Calculated properties

Compound	Symmetry	Case	Functional	Substitutional energy [eV]
tetragonal LaYSbO2	I4mm, #107	nitrogen at the oxygen position (NO), site fraction 1/10	r2SCAN+D3(BJ)-ATM	4.61